First-principles data

Nb12CdSb3 [Fm-3]; revTPSS; density: 9.08 g/cm^3; density of states at the Fermi level: 1.32 per eV per atom
RbMgH3 [P63/mmc]; HSE06; theoretical minimum direct energy gap: 4.47 eV
monoclinic AlAs2KMg [P21/c]; HSE06; total magnetic moment per atom: 0.00 Bohr magnetons per atom
Cs4Cu6O5 [P-62c], temperature: 300; Boltzmann equation in r2SCAN+U; r2SCAN+U direction-averaged lattice thermal conductivity κL at 300 K: 0.32 W/m-K; κ_lat along the lowest-conductivity axis (T = 300 K, BTE, r²SCAN+U): 0.29 W/m-K; ratio of maximum to minimum directional lattice thermal conductivity at 300 K from the Boltzmann transport equation with r2SCAN+U: 1.30; mean fractional linewidth ⟨Γ/ω⟩ at T = 300 K from the r2SCAN+U phonon Boltzmann equation: 7.50 %; coherence fraction κC/κL at 300 K (r2SCAN+U, BTE): 61.00 %
orthorhombic AgNbSe3 [Pnma]; HSE06; theoretical band gap: 0.26 eV
Ra3GaN3 [P63/m], temperature: 300; r2SCAN; fractional four-phonon contribution to the inverse lifetime of heat-carrying phonons at 300 K from Boltzmann transport theory at the r2SCAN level: 10.1 %; phonon mean free path at which the normalized cumulative κL reaches 0.5 (BTE with r2SCAN, T = 300 K): 20.5 nm
rhombohedral ordered Mg0.75Cd0.25Te2 [R-3]; HSEsol; theoretical band gap: 1.39 eV
triclinic GaSi7Te12Tl [P1]; HSE06; theoretical minimum direct energy gap: 2.37 eV; theoretical fundamental gap including spin–orbit effects: 2.18 eV; density: 3.41 g/cm^3; energy relative to competing phases: 32 meV atom⁻¹
tetragonal ordered Hg0.5Zn0.5Te [I-42d], temperature: 300; r2SCAN; highest principal lattice thermal conductivity (LTC) at 300 K from an r2SCAN phonon BTE calculation: 1.12 W/m-K; average LTC at 300 K excluding isotope scattering, from r2SCAN Boltzmann transport calculations: 1.10 W/m-K; fractional four-phonon contribution to the inverse lifetime of heat-carrying phonons at 300 K from Boltzmann transport theory at the r2SCAN level: 30.0 %; phonon mean free path at which the normalized cumulative κL reaches 0.5 (BTE with r2SCAN, T = 300 K): 50.5 nm; lattice thermal conductivity κa at 300 K from r2SCAN BTE calculations: 1.08 W/m-K; lattice thermal conductivity along the b axis at 300 K (BTE, r2SCAN): 1.08 W/m-K
rhombohedral magnesium zirconium trioxide [R3c]; r2SCAN; total magnetic moment per atom: 0.00 Bohr magnetons per atom
tetragonal As4CdGa2Sn [I-42m]; r2SCAN+rVV10; highest principal lattice thermal conductivity (LTC) at 300 K from an r2SCAN phonon BTE calculation: 12.26 W/m-K; isotope effect P = κ_pure/κ_nat − 1 on the lattice thermal conductivity at 300 K in vdW-corrected r2SCAN: 1.8 %
Ca4CoHf5Ti5SbO28 [P1]; r2SCAN+rVV10; total magnetic moment per atom: 0.00 Bohr magnetons per atom
orthorhombic B8CrRu [Fdd2]; r2SCAN; E_f: -0.16 eV/atom
trigonal Cd2CsMgPrS5 [P3m1]; r2SCAN; density: 4.15 g/cm^3; energy relative to competing phases: 26 meV atom⁻¹
rhombohedral Co4Fe3Ga [R-3m]; r2SCAN; largest atomic magnetic moment: 3.06 μB; magnetization: 1.91 T; magnitude of the spin polarization at the Fermi level: 100 %; energy change from FM to the most stable non-FM ordering: 85 meV per magnetic atom
tetragonal Au2CuO4 [I41/a]; HSE06; largest atomic magnetic moment: 0.71 μB; magnetization: 0.11 T; energy change from FM to the most stable non-FM ordering: 1 meV per magnetic atom